GeAsP (space group P1) was studied in r2SCAN+rVV10, where its energy above hull equals 97 meV/atom, its cohesive energy equals 3.50 eV/atom and its density equals 4.43 g/cm³.